Calculated properties

r2SCAN gives a Zn atom (bonded to 4 O; 3.72 Å from the defect) at an O vacancy holding two H (charge +2; as one H on metal and a hydroxyl; the missing O was bonded to 3 In and 1 Zn; nearest metals In at 2.0 Å, Zn at 2.3 Å, In at 2.4 Å, In at 2.8 Å and Zn at 2.8 Å) in amorphous In-Ga-Zn-O (In:Ga:Zn = 2:1:3) (remark: not checked against measurements; a learned potential made the glass; without the cell's charged background, about 0.2 eV higher per unit of positive charge; with the core hole its sign may differ) an initial-state Zn 1s core-level shift (CLS) from the mean Zn binding energy in the defect-free film of 0.55 eV and a change in the atom's initial-state Zn 1s binding energy on introducing the defect of -0.05 eV. PBEsol ΔSCF on r2SCAN+rVV10 geometries gives a C atom (in a molecule with no bond to the surface; bonded to 2 H and 2 C) of intact adsorbed (2,4-dimethylpentadienyl)(ethylcyclopentadienyl)ruthenium on hydroxylated α-Al₂O₃ (0001) facet with bridge-bonded OH at a surface concentration of 15.3/nm² (coverage 0.73 per nm²) (remark: its lab check passed, but had no case like this) a C 1s core-level binding energy (CLBE, from the surface's pre-adsorption vacuum level, aligned to one measured peak) of 289.75 eV. r2SCAN+rVV10//rev-vdW-DF2 predicts that the reaction Ni(CH3NC(CH3)NCH2)* → Ni* + CH3NC(CH3)NCH2* on Ni/Si-terminated NiSi(010) (axes b < a < c) (remark: the same calculation in rev-vdW-DF2 missed its lab check; the barrier may be far too high, as the top wasn't joined to the reactant; no saddle, as the path falls straight to the products) has a maximum energy along the proposed reaction path, relative to the adsorbed reactant of 0.40 eV. r2SCAN+rVV10//rev-vdW-DF2 gives the reaction SiH2Cl2* → SiHCl2* + H* on Ni-terminated δ-Ni2Si(100) (axes b < a < c) precovered with 13.4 Si per nm² (1.05 nm² cell) (remark: the same calculation in rev-vdW-DF2 missed its lab check on clean surfaces' barriers; the surface itself rearranges; it binds differently on the clean surface) a ΔE_TS relative to the clean surface (gas-phase reference for both) of 2.06 eV. rev-vdW-DF2 gives the band of the symmetric Mo-O stretch of O bonded to C and two Mo (mixed with the Mo-C stretch of C bonded to Co, three Mo and O; one mode per cell) at the reacting site after the step CoCp(CO)2 → Co(C5H5)(CO)* + CO* on bare (110)-oriented Mo (1.1 nm² cell) (remark: not checked against measurements; the product may have lower forms) an integrated IR absorption intensity per cell, polarised along the surface normal of 0.5 km/mol. r2SCAN+rVV10 gives an N atom (in C7H12HfNO; bonded to 2 C and Hf, and to Hf of the surface) of the adsorbed product of the step O-Hf(C5H5)(NMe2)2* + H2O → O-Hf(C5H5)(NMe2)(OH)* + HNMe2 (earlier: HfCp(NMe2)3 binds at O-H and loses NMe2 as HNMe2) on hydroxylated monoclinic HfO2(001), with 7.6 bridging OH per nm² (coverage 0.95 per nm²) (remark: the product may have lower forms) a r(N-C) of 1.46 Å, a r(N-Hf) of 2.40 Å, a d(N–Hf_surf) of 2.42 Å and a vertical distance above the highest heavy atom of the adsorbate-free surface of 1.3 Å. rev-vdW-DF2//r2SCAN+rVV10 predicts that the reaction Ge2H6(g) → Ge2H5* + H* (dissociative adsorption) at the two atoms of the upper terrace's last dimer (bare Si and bare Si) on otherwise H-covered Si(001)-2×1 with rebonded SB steps (4.73 nm² cell) (remark: r2SCAN+rVV10 missed its lab check on barriers) has an activation barrier from the adsorbed state of 0.18 eV, an E_TS relative to separated reactants of -0.22 eV, a barrier for the reverse reaction of 2.17 eV and an energetic span δE, max(E_j − E_i) with state j after state i of 0.18 eV. r2SCAN-D4/SMD//B3LYP-D4 gives NH₄⁺-assisted cleavage by F⁻ of the Si–Ge bond in a SiH(OH)₂-GeH₃ cluster representing SiGe in water (3 further explicit waters, etchant at 1 mol/L, its parts already together, associative path) (remark: this method missed its lab check) a G_rel of the product complex (25 °C, reference: infinitely separated reactants) of -81.4 kJ/mol. PBEsol gives Ta diffusion along the (101̄3)[12̄10] symmetric tilt grain boundary in hcp Ru (remark: the same calculation in r2SCAN missed its lab check) an energy of Ta in the substitutional position above its ground-state configuration there of 0.00 eV and a relative energy of the substitutional Ta–vacancy pair on Ru sites, referenced to the most stable Ta state there of 2.13 eV. HSE06 predicts that Crᵢ migration in ZB gallium arsenide (path: the lowest for long-range travel, charge +1) (remark: the same calculation in r2SCAN missed its lab check) has an activation volume for migration (positive when the barrier increases with pressure) of 5.1 Å^3, a strain derivative of the migration barrier for biaxial strain in the (001) plane (tensile positive) of -27 meV/%, a (∂E_m/∂ε)_min over orientations, uniaxial stress along [110], tension positive of -25 meV/% and an upper limit over orientations of the slope of hopping barrier versus tensile strain, uniaxial loading along [110] of -1 meV/%. PBEsol (partly with r2SCAN force constants) + T-matrix and Boltzmann transport predicts that chlorine at the carbon position in 4H-silicon carbide (4H polytype, hexagonal (h) C site, charge -1, no free-carrier scattering, 1e20 defects/cm³, averaged over directions) (remark: the same calculation in r2SCAN missed its lab check on dopants that give free carriers; from a small supercell, whose images affect the defect strongly) has a lattice thermal conductivity κ_L at 300 K in the mass-only approximation for defect scattering of 318 W/(m K). r2SCAN predicts that Mn on In's site in InAlP2 (space group P-4m2) has a d_min(Mn–P), q = +1 of 2.38 Å, an off-center displacement of Mn (charge state +1) of 0.01 Å, a d_min(Mn–P), q = 0 of 2.38 Å, an off-center displacement of Mn (charge state 0) of 0.01 Å, a d_min(Mn–P), q = -1 of 2.44 Å and an off-center displacement of Mn (charge state -1) of 0.01 Å.